DFT results

| crystal | case | method | remark | result |
|---|---|---|---|---|
| reaction Cu(cod)* → Cu(cyclo[CH2CH2CHCHCH2CHCHCH])* + H* on Al/Cu-terminated η2-CuAl(001) (axes b < c < a) | cod: 1,5-cyclooctadiene | optB88-vdW//rev-vdW-DF2 | the same calculation in rev-vdW-DF2 missed its lab check; the barrier may be too low, as DFT didn't follow the whole path | activation energy from the adsorbed reactant 1.03 eV |
| Si3H8* → SiH3SiH2* + SiH3* step on a mixed Co/Si-terminated CoSi(100) slab carrying 1.9 co-adsorbed Cp per nm² | 1.56 nm² cell | optB88-vdW//rev-vdW-DF2 | the same calculation in rev-vdW-DF2 missed its lab check on clean surfaces' barriers; an adsorbate has partly split; an adsorbed state may be short-lived; it may split as it lands | activation energy from the adsorbed reactant 0.35 eV |
| H loss from Si2H6* to give SiH3SiH2* and H* on the Si-terminated (111) facet of NiSi2 already carrying 9.5 Cl adatoms per nm² | 1.15 nm² cell | optB88-vdW//rev-vdW-DF2 | the same calculation in rev-vdW-DF2 missed its lab check on clean surfaces' barriers; the surface itself rearranges; the layer rearranges into a higher form than its reference, and a lower one may exist | activation energy from the adsorbed reactant 1.65 eV; E_TS − E(separately adsorbed products) 1.04 eV; E_TS − E(gas-phase reactant) 1.27 eV |
| H loss from CH2CHCHC* to give CHCHCHC* and H* on the Si-terminated (210) facet of HfSi (axis convention b < c < a) | - | optB88-vdW//rev-vdW-DF2 | the same calculation in rev-vdW-DF2 missed its lab check | activation energy from the adsorbed reactant 1.09 eV |
| reaction Mo((CH3)3CN)2(N(CH3)2)2* → Mo((CH3)3CN)2(CH3NCH2)(N(CH3)2)* + H* on Si-terminated tetragonal MoSi2(112) precovered with 1.8 (CH3)3CN per nm² | 1.65 nm² cell | RPBE//rev-vdW-DF2 | the surface itself rearranges; the barrier may be far too high, as the path may not begin at the reactant's lowest pose; only an estimate, as no saddle converged; the reactant is unbound in this method, so this means little | activation energy from the adsorbed reactant 0.76 eV |
| loss of one F atom from adsorbed IrF6 to the Ir(111) surface, leaving IrF5* and F*, at a C2H5 precoverage of 4.8 per nm² | 1.03 nm² cell | optB88-vdW//rev-vdW-DF2 | the same calculation in rev-vdW-DF2 missed its lab check on clean surfaces' barriers | activation energy from the adsorbed reactant 0.68 eV; E_TS − E(gas-phase reactant) -1.82 eV; TS energy shift, covered minus clean surface, gas-referenced 0.52 eV |
| CH3F(a) → CH3(a) + F(a) on CoSi2(110)-Co/Si | - | r2SCAN+rVV10//rev-vdW-DF2 | the same calculation in rev-vdW-DF2 missed its lab check | activation energy from the adsorbed reactant 0.90 eV; E_TS − E(gas-phase reactant) 0.53 eV |
| reaction NiO(iPr-dad)* → Ni(iPr-dad)* + O* on Ni(111) | iPr-dad: 1,4-diisopropyl-1,4-diazabutadiene | rev-vdW-DF2 | this method missed its lab check; the saddle has no imaginary mode on a rigid slab | activation energy from the adsorbed reactant 0.46 eV |
| the reaction Hf(NH2)CpCl* → HfCpCl* + NH2* on Hf/N-terminated HfN(100) | - | r2SCAN+rVV10//rev-vdW-DF2 | the same calculation in rev-vdW-DF2 missed its lab check | activation energy from the adsorbed reactant 1.00 eV |
| AlH(CH3)2* → AlH(CH3)* + CH3* step on a mixed Al/Sc-terminated Al3Sc(111) slab carrying 3.0 co-adsorbed Cp per nm² | 2.03 nm² cell | rev-vdW-DF2 | this method missed its lab check on clean surfaces' barriers; the surface itself rearranges; may include a further rebuilding of the surface | activation energy from the adsorbed reactant 0.69 eV; E_TS − E(separately adsorbed products) 0.94 eV; E_TS − E(gas-phase reactant) -0.59 eV |
| the reaction SiH3N(CH3)2* → N(CH3)2* + SiH3* on Si-terminated TaSi2(10-12) precovered with 17.7 Ta per nm² | 1.53 nm² cell | rev-vdW-DF2 | this method missed its lab check on clean surfaces' barriers; an adsorbed state may be short-lived; it may split as it lands; the layer has a lower arrangement that the search missed; further bonds break past the saddle | activation energy from the adsorbed reactant 0.19 eV |
| reaction NH2* → NH* + H* on Ru/Si-terminated CsCl-type RuSi(110) precovered with 14.4 Si per nm² | 0.97 nm² cell | rev-vdW-DF2 | this method missed its lab check on clean surfaces' barriers; the surface itself rearranges | activation energy from the adsorbed reactant 0.63 eV; E_TS − E(separately adsorbed products) 0.92 eV |
| splitting of surface-bound SiH3N(CH3)2 into surface-bound SiH2N(CH3)2 and one hydrogen adatom on the Si termination of C54-TiSi2(111) precovered with CH3 at an areal density of 8.8 nm⁻² | 1.36 nm² cell | RPBE//rev-vdW-DF2 | the surface itself rearranges; an adsorbed state may be short-lived; it may split as it lands; the barrier may be far too high, as the path may not begin at the reactant's lowest pose; the layer rearranges into a higher form than its reference, and a lower one may exist; may include a further rebuilding of the surface; the reactant is unbound in this method, so this means little | activation energy from the adsorbed reactant 2.04 eV |
| Cl elimination from adsorbed MoCl4 to adsorbed MoCl3 on Si-terminated Mo3Si(110) already carrying 7.4 Cl/nm² | 1.35 nm² cell | RPBE//rev-vdW-DF2 | the layer rearranges into a higher form than its reference, and a lower one may exist; the reactant is unbound in this method, so this means little | activation energy from the adsorbed reactant 0.32 eV |
| reaction Si2Cl6* → 2 SiCl3* on Si-terminated IrSi(011) (axes b < a < c) precovered with 7.6 Cl per nm² | 1.57 nm² cell | RPBE//rev-vdW-DF2 | the layer rearranges into a higher form than its reference, and a lower one may exist; only an estimate, as no saddle converged; the reactant is unbound in this method, so this means little | activation energy from the adsorbed reactant 5.88 eV |
| Al(C2H5)2(dmap)* → Al(C2H5)2* + dmap* over the Al-terminated Ni2Al3(10-11) slab | dmap: 1-dimethylamino-2-propoxide | RPBE//rev-vdW-DF2 | - | activation energy from the adsorbed reactant 0.34 eV; E_TS − E(gas-phase reactant) 0.04 eV |
| the reaction Al(CH3)F* → Al(CH3)* + F* on Al-terminated NiAl(100) | - | rev-vdW-DF2 | this method missed its lab check | activation energy from the adsorbed reactant 0.38 eV |
| HCOOH* dissociation into HCO* and OH* on Mo(110) with 1.7 preadsorbed (CH3)3CN per nm² | 1.75 nm² cell | optB88-vdW//rev-vdW-DF2 | the same calculation in rev-vdW-DF2 missed its lab check on clean surfaces' barriers | activation energy from the adsorbed reactant 0.27 eV; E_TS − E(separately adsorbed products) 1.77 eV |
| the reaction Ru(CH2CHCH2)2(cod)* → Ru(CH2CHCH2)2* + cod* on Ru(0001) precovered with 7.5 NH per nm² | 1.59 nm² cell, cod: 1,5-cyclooctadiene | r2SCAN+rVV10//rev-vdW-DF2 | the same calculation in rev-vdW-DF2 missed its lab check on clean surfaces' barriers; the layer has a lower arrangement that the search missed | activation energy from the adsorbed reactant 2.50 eV; E_TS − E(gas-phase reactant) 1.42 eV |
| dissociation of adsorbed HCHO into adsorbed CH2 and O on Rh(111) at an EtCp precoverage of 1.9 nm⁻² | 1.57 nm² cell | optB88-vdW//rev-vdW-DF2 | the same calculation in rev-vdW-DF2 missed its lab check on clean surfaces' barriers | activation energy from the adsorbed reactant 1.02 eV; E_TS − E(separately adsorbed products) 1.10 eV |
| the reaction RuH2(PF3)4* → RuH(PF3)4* + H* on Al-terminated RuAl(100) precovered with 2.5 CH3 per nm² | 1.61 nm² cell | rev-vdW-DF2 | this method missed its lab check on clean surfaces' barriers; an adsorbed state may be short-lived; only an estimate, as no saddle converged | activation energy from the adsorbed reactant 0.08 eV |
| adsorbed C2H4 → adsorbed CH2CH + adsorbed H on θ-CuAl2(101) with Al/Cu termination | - | optB88-vdW//rev-vdW-DF2 | the same calculation in rev-vdW-DF2 missed its lab check | activation energy from the adsorbed reactant 1.27 eV; E_TS − E(gas-phase reactant) 0.71 eV |
| the reaction Pt(CH3)2(Cp)* → Pt(CH3)(Cp)* + CH3* on Si-terminated PtSi(011) (axes b < a < c) | - | r2SCAN+rVV10//rev-vdW-DF2 | the same calculation in rev-vdW-DF2 missed its lab check | activation energy from the adsorbed reactant 0.50 eV |
| reaction Ni(CH2CHCH)* → Ni* + CH2CHCH* on Ni/Si-terminated NiSi(010) (axes b < a < c) | - | rev-vdW-DF2 | this method missed its lab check | activation energy from the adsorbed reactant 0.81 eV |
| SiH2Cl2* dissociation into SiHCl2* and H* on the Si-terminated (112) surface of tetragonal WSi2 with 6.4 preadsorbed Br atoms per nm² | 1.24 nm² cell | optB88-vdW//rev-vdW-DF2 | the same calculation in rev-vdW-DF2 missed its lab check on clean surfaces' barriers; the surface itself rearranges; an adsorbed state may be short-lived; the layer has a lower arrangement that the search missed; the barrier may be too high, as the path starts above the reactants' lowest state; the layer rearranges into a higher form than its reference, and a lower one may exist | activation energy from the adsorbed reactant 1.67 eV |
| breakdown of the cyclopentadienyl complex Al(CH3CH(CH2)CH3)2(Cp) into Al(CH3CH(CH2)CH3)(Cp) and CH3CH(CH2)CH3 (all adsorbed) on the aluminum/iridium-terminated (110) face of IrAl | - | rev-vdW-DF2 | this method missed its lab check; an adsorbate's ring lies on the surface, and has nearly left its metal | activation energy from the adsorbed reactant 0.44 eV |
| decomposition of surface-bound CH3CH2CH2CH2 to surface-bound CH3CH2CH2CH and H on Si-terminated ZrSi2(021) (c < a < b) | - | optB88-vdW//rev-vdW-DF2 | the same calculation in rev-vdW-DF2 missed its lab check | activation energy from the adsorbed reactant 1.08 eV |
| reaction Ti(HN(CH3)2)(N(CH3)2)Cp(NH)* → Ti(N(CH3)2)Cp(NH)* + HN(CH3)2* on N/Ti-terminated TiN(100) | - | rev-vdW-DF2 | this method missed its lab check | activation energy from the adsorbed reactant 0.30 eV |
| splitting of surface-bound RhCl3 into surface-bound RhCl2 and Cl on the Al/Rh-terminated (110) face of RhAl already carrying 11.9 adsorbed hydrogen atoms per square nanometer | 1.01 nm² cell | rev-vdW-DF2 | this method missed its lab check on clean surfaces' barriers; it may split as it lands | activation energy from the adsorbed reactant 0.57 eV |
| fragmentation of surface-bound AlH(CH3)2 into surface-bound AlH(CH3) and CH3 on aluminum-terminated Al3Ti(110) with 17.1 predeposited aluminum atoms per square nanometer | 1.4 nm² cell | RPBE//rev-vdW-DF2 | the barrier may be too high, as the path starts above the reactants' lowest state | activation energy from the adsorbed reactant 0.45 eV; E_TS − E(separately adsorbed products) 0.33 eV; E_TS − E(gas-phase reactant) -0.19 eV |
| bond scission of adsorbed Al(CH3)I that gives Al(CH3)* and I* on copper (111) | - | rev-vdW-DF2 | this method missed its lab check; a bond is so stretched that an adsorbate may be little more than its pieces | activation energy from the adsorbed reactant 0.06 eV |
| reaction TiF4* → TiF3* + F* on Al-terminated γ-TiAl(110) precovered with 8.8 CH3 per nm² | 1.37 nm² cell | optB88-vdW//rev-vdW-DF2 | the same calculation in rev-vdW-DF2 missed its lab check on clean surfaces' barriers; the surface itself rearranges; the layer rearranges into a higher form than its reference, and a lower one may exist; the layer has a lower arrangement that the search missed; the barrier may be too high, as the path starts above the reactants' lowest state; the search may have missed a lower arrangement of the layer; may include a further rebuilding of the surface; the layer is metastable | activation energy from the adsorbed reactant 1.51 eV |